[PBEsol] NbMoSi4 (Cmmm): density = 6.016 g/cm³, mean distance to the nearest neighbour = 2.640 Å, lattice constant a = 4.561 Å, lattice constant b = 7.993 Å, lattice constant c = 4.561 Å, mean distance from the Nb site to its 10 nearest neighbours = 2.645 Å